GAM run on CuSi [Immm, No. 71], at 10 GPa finished: density of states N(E) averaged over approximately EF ± 0.2 eV = 0.248 states/eV per atom
v2-sregTM run on Mg2CoSn [P63/mmc], +2% uniaxial strain along [11-20], other dimensions held finished: density of states N(E) averaged over approximately EF ± 0.2 eV = 0.605 states/eV per atom
r2SCAN run on TaRh2Ni [P4/mmm] finished: density of states N(E) averaged over approximately EF ± 0.2 eV = 0.821 states/eV per atom, Fermi-surface average of vF = 2.785 10⁵ m/s, direction-averaged Drude plasma frequency = 4.368 eV, intraband plasma frequency ωp (E ∥ ab) = 4.492 eV, c-axis Drude plasma frequency = 4.109 eV, mean ρ0 × λ over crystal directions = 10.09 10⁻¹⁶ Ω m²
r2SCAN run on Ca6Al2C [C2/m, No. 12], with the lattice vectors of Ca6Al2O finished: density of states N(E) averaged over approximately EF ± 0.2 eV = 1.046 states/eV per atom
HISS run on Nb3W2Al [P4/mmm] finished: density of states N(E) averaged over approximately EF ± 0.2 eV = 0.341 states/eV per atom
optB86b-vdW run on MgZrCuAg [F-43m], on the lattice of MgZrAuAg finished: density of states N(E) averaged over approximately EF ± 0.2 eV = 0.542 states/eV per atom, Fermi-surface average of vF = 4.364 10⁵ m/s
r2SCAN run on Fe7Ga [I4/mmm, No. 139], +3% biaxial strain in (110), no Poisson relaxation finished: density of states N(E) averaged over approximately EF ± 0.2 eV = 0.606 states/eV per atom, spin polarization near the Fermi level = -45.61 %, max. atomic spin moment ms = 2.810 μB, strain energy = 21.02 meV per atom, avg. in-plane stress (+ = tension) = 8.730 GPa
HSE06 run on Zr2As [P-62m, No. 189] finished: density of states N(E) averaged over approximately EF ± 0.2 eV = 0.544 states/eV per atom, G_VRH = 74.34 GPa, Young's modulus (Voigt–Reuss–Hill average) = 189.6 GPa, single-crystal elastic constant C11 = 233.9 GPa, single-crystal elastic constant C12 = 100.7 GPa, single-crystal elastic constant C13 = 93.21 GPa